Crystal & Case & Functional & Remark & Result \\
\hline
dried amorphous SiO2 surface with strained, exposed Si and a free OH density of 1.4 nm⁻² & surface O atom (bonded to 2 Si, and to Al of the adsorbate; 0.8 Å below the adsorbate-free surface's top heavy atom) beside reacted AlCl3 (split into AlCl2 (on O) and Cl (on Si)), 0.69 nm⁻² coverage & r2SCAN+rVV10 & one small patch, and a learned potential made the glass; the surface is metastable, as it has a lower form; other products may be lower & shortest O–Si bond length 1.76 angstrom; maximum bond distance r_max(O–Si) 1.78 angstrom; O–Al bond length to the adsorbate 1.93 angstrom \\
O-covered Ir(111) (0.25 ML, fcc sites, 2×2) & surface O atom (bonded to 2 Si of the adsorbate; 1.8 Å above the adsorbate-free surface's top heavy atom) beside reacted Si2Cl6 (split into Cl2Si (on Ir and O), Cl3OSi (with O from the slab, on Ir) and Cl (on Ir)), 0.98 nm⁻² coverage & r2SCAN+rVV10 & other products may be lower & distance from O to the nearest Si atom of the adsorbate 1.60 angstrom; maximum bond length r_max(O–Si_ads) 1.65 angstrom \\